Simulation summary

Q: What does rev-vdW-DF2 give for an isolated sheet of orthorhombic GeS (space group Pnma) (2 layers)?
A: The cleavage energy E<sub>cl</sub> is 0.51 J/m².

Task: estimate the PBE+D3(BJ) result for an isolated sheet of ordered W<sub>0.5</sub>Mo<sub>0.5</sub>Se<sub>2</sub> (space group Pmmn) (1 layer).
Answer: cleavage energy E<sub>cl</sub> 0.56 J/m²

Q: What does PET-OMAD-S+D3(BJ) (machine-learned potential) give for an isolated sheet of As<sub>2</sub>Se<sub>3</sub> (space group R-3m) (1 layer)?
A: The cleavage energy E<sub>cl</sub> is 0.70 J/m².

Q: What does MACE-MPA-0+D3(BJ) (machine-learned potential) give for an isolated sheet of ordered InTe<sub>0.5</sub>Se<sub>0.5</sub> (space group R3m) (3 layers)?
A: The cleavage energy E<sub>cl</sub> is 0.31 J/m².